Calculations on the gas-phase reaction RhCl(PF3)2 → RhCl(PF3) + PF3 with a collision-limit estimate on PBE0-D3(BJ) (remark: not checked against measurements; spin-orbit coupling is treated only roughly; a ground state's spin is unsure) yield an upper-limit estimate of log10(k_∞ / s⁻¹) at T = 200 °C of -2.5 and an upper-limit estimate of log10(k_∞ / s⁻¹) at T = 300 °C of 1.4. Calculations on the reaction NiCp(NO)* → Ni(Cp)* + NO* on Si-terminated NiSi2(111) precovered with 7.8 H per nm² (1.15 nm² cell) with RPBE//rev-vdW-DF2 (remark: the layer rearranges into a higher form than its reference, and a lower one may exist; it binds differently on the clean surface) yield a transition-state destabilization relative to the clean surface, both energies referenced to the gas (positive = less stable) of 1.36 eV. Calculations on Cd dissolved in cubic hafnium nitride (Fm-3m, #225) (rich limits set by the pure elements or spontaneous vacancies, ignoring other compounds) with PBEsol on r2SCAN geometries (remark: the same calculation in r2SCAN missed its lab check) yield a Q (V_Hf mechanism, equilibrium, Hf-rich, from the most stable site) of 6.23 eV, a Hf-rich equilibrium activation enthalpy of diffusion via V_N, with its most stable site as the zero of energy of 5.49 eV, a N-rich equilibrium activation enthalpy of diffusion via V_Hf, with its most stable site as the zero of energy of 4.33 eV and a Q (V_N mechanism, equilibrium, N-rich, from the most stable site) of 11.18 eV. With ωB97M-V/SMD//B3LYP-D4, we obtain for CdTe cluster Cd(OH)(H2O)2-TeH, first transition state of aqueous Cd-Te bond oxidation by H2O2 (3 further explicit waters, etchant at 1 mol/L, multistep oxidation; at this point: Te-O forms, O-O breaks and H transfer) (remark: probably too high, as this functional overestimates saddles with a long O-O bond) a Wiberg bond order (WBO) of the cadmium–tellurium bond to the leaving group of 0.48, an IAO-derived charge of the cadmium center of 1.41 e and a partial charge on the leaving tellurium from intrinsic atomic orbital analysis of -0.39 e. Calculations on the reaction Ru(dmbd)(CO)3(g) + 5/4 CH3OH(g) → Ru(s) + 5/4 dmbd(g) + 3/2 CO2(g) + 5/4 HCHO(g) (dmbd: 2,3-dimethylbutadiene) with CCSD(T) with measured sublimation enthalpies yield a reaction enthalpy at 298 K of 0.61 eV. With DD-r2SCAN, we obtain for the H-vacancy pair (H_i–V_Si) in beta-silicon nitride (P63/m, #176) (net spin 0 μB at charge +1 and 1 μB at charge 0, in a metastable form at charge 0) (remark: the same atoms are lower as another defect; such barriers missed their lab check, and real ones can be far lower) a hole capture barrier E_b (classical, CCD, initial charge state q = 0) of 0.05 eV and a Marcus barrier for valence-band hole capture by the 0 charge state of 0.06 eV. With LAK, we obtain for an extra H atom at an interstitial site in an amorphous ZrO2 stack between TiN(001) electrodes, O-enriched by 5.2 per nm² (2.7 Å inside the electrode from interface 1, 8.6×10¹³ per cm²) (remark: one site in one model) a Bader charge of the H atom of 0.14 e. Calculations on the etch step (*O)2Si(OH)2 + H2O(g) → (*O)Si(OH)3 + *OH (H2O breaking the Si-O back bond; once the site has reacted with 1 H2O) on amorphous Si2N2O with 1.7 NH2, 3.4 OH and 3.4 NH per nm² (at the Si that starts bonded to O at 1.60, O at 1.63, O at 1.63 and O at 1.63 Å, whose 1.60 Å bond breaks, 1.18 nm² cell) with transition-state theory on RPBE//r2SCAN+rVV10 (remark: r2SCAN+rVV10 missed its lab check on barriers; its edge-sharing tetrahedra may be unusually reactive; one patch of a glass that a learned potential made; one site of one small amorphous model; the surface is metastable, as it has a lower form) yield a log10 of the reaction rate per free site in s⁻¹ from the gas phase at 1 Torr and 250 °C of -9.2, a log10 of the reaction rate per free site in s⁻¹ from the gas phase at 1 Torr and 600 °C of -4.9, a log10 of the forward rate constant (s⁻¹) at 25 °C, starting from the adsorbed reactant of -12.3, a log10 of the forward rate constant (s⁻¹) at 250 °C, starting from the adsorbed reactant of -1.8 and a log10 of the forward rate constant (s⁻¹) at 600 °C, starting from the adsorbed reactant of 3.8. Calculations on the MnP-type NiSi (011) twin boundary with Ag in place of Si (3.01 solute atoms per nm²) with r2SCAN + Landauer transport (remark: this method missed its lab check on pure metals' clean boundaries; the solute hardly binds there; the solute's site lies off the boundary plane; may not be converged) yield a segregation-induced change in GB specific resistance of 0.74 fΩ m², an areal resistance of 2.58 fΩ m², a mean electron reflection probability of 59.2 % and a specific Landauer conductance (per unit area) of 0.2299 ×10¹⁵ S/m². Calculations on the reactant-side complex (gas-phase silylation, MoBr4 + SiHCl3 → Mo(SiCl3)Br3 + HBr) (triplet) with ωB97X-D3(BJ) yield a S − S(separated reactants) at 298 K and 1 bar of -153.9 J/(mol K), an internuclear distance R(Mo–Cl) of the additional bond between the two reactant fragments of 2.73 Å, a Mayer bond order of the extra molybdenum–chlorine bond connecting the two reactant fragments of 0.33, a Hirshfeld group charge Q of the atoms originating from the first reactant of -0.10 e and an excess of spin-up over spin-down electrons on the first reactant's atoms of 1.98. Calculations on a surface Hf atom (bonded to 6 O, and to F of the adsorbate; 0.9 Å below the adsorbate-free surface's top heavy atom; one of 2 alike) beside reacted F2 (split into 2 × F (on Hf)) on OH-terminated m-HfO2(001) (7.6 bridging OH nm⁻²) (coverage 0.95 per nm²) with r2SCAN on r2SCAN+rVV10 geometries (remark: other products may be lower) yield a ground-state QTAIM charge of Hf of 2.69 e, a Bader charge on Hf in the core-hole state, including the charge of the hole of 2.86 e and a range (max − min) of Hf 4f7/2 shifts over like atoms in the initial-state approximation of 0.11 eV. With DD-PBE0 on HSE06 geometries, we obtain for the Ca-As pair (Ca_Ga–As_N) in wurtzite gallium nitride (charge +2, spin 1/2, about C1 symmetry, nucleus: As with 1 N at 1.88 Å and 2 Ga at 2.36 to 2.38 Å, part of the defect and with the most spin) (remark: the isotropic part lacks core polarization) a Fermi contact hyperfine constant of ⁷⁵As of 74.7 MHz and a ⁷⁵As anisotropic HFCC (A∥ − A_iso)/2 of 173 MHz.